Simulation summary

Compound	Symmetry	System	Functional	Result
trigonal BaCa6Mg3Sn2Si6O24	P-3	gap: G0W0	the Bethe-Salpeter equation (on r²SCAN's bands)	Bethe-Salpeter binding energy E_b of the first singlet exciton 0.880 eV; total oscillator strength f_tot of the first bright exciton 4.34 per nm³; polarization-maximized oscillator strength of the lowest bright excitonic transition 6.5 per nm³; singlet–triplet exchange splitting of the lowest exciton 1149.7 meV
Sr2MgTeO6	I4/m	gap: G0W0	the Bethe-Salpeter equation (on r²SCAN's bands)	Bethe-Salpeter binding energy E_b of the first singlet exciton 0.583 eV; splitting between the lowest singlet and the first non-dark singlet 583 meV; singlet–triplet exchange splitting of the lowest exciton 225.7 meV